Calculations on adsorbed AlH(CH$_{3}$)Cl on Al/Ru-terminated RuAl(110) with optB88-vdW//rev-vdW-DF2 (remark: the same calculation in rev-vdW-DF2 missed its lab check on binding energies) yield a harmonic ΔG$_{ads}$ at 200 °C, 10 Pa of -1.52 eV, a harmonic ΔG$_{ads}$ at 300 °C, 10 Pa of -1.26 eV and a harmonic ΔG$_{ads}$ at 400 °C, 10 Pa of -1.00 eV.

Calculations on cyclo-CH(CH$_{3}$)CH$_{2}$CH$_{2}$CH$_{2}$CH$_{2}$_ads at the Rh(100) surface with optB88-vdW//rev-vdW-DF2 (remark: the same calculation in rev-vdW-DF2 missed its lab check on binding energies) yield a harmonic ΔG$_{ads}$ at 200 °C, 10 Pa of 0.30 eV, a harmonic ΔG$_{ads}$ at 300 °C, 10 Pa of 0.55 eV and a harmonic ΔG$_{ads}$ at 400 °C, 10 Pa of 0.80 eV.

With rev-vdW-DF2, we obtain for NiCl$_{2}$ adsorbed on the Al-terminated Ni$_{2}$Al$_{3}$(10$\bar{1}$1) surface (remark: this method missed its lab check on binding energies) a harmonic ΔG$_{ads}$ at 200 °C, 10 Pa of -4.22 eV, a harmonic ΔG$_{ads}$ at 300 °C, 10 Pa of -3.97 eV and a harmonic ΔG$_{ads}$ at 400 °C, 10 Pa of -3.71 eV.

Calculations on adsorbed ZrCl$_{4}$ on the Al-terminated ZrAl$_{3}$(110) slab in the D0₂₃ structure with optB88-vdW//rev-vdW-DF2 (remark: the same calculation in rev-vdW-DF2 missed its lab check on binding energies) yield a harmonic ΔG$_{ads}$ at 200 °C, 10 Pa of -1.07 eV, a harmonic ΔG$_{ads}$ at 300 °C, 10 Pa of -0.80 eV and a harmonic ΔG$_{ads}$ at 400 °C, 10 Pa of -0.53 eV.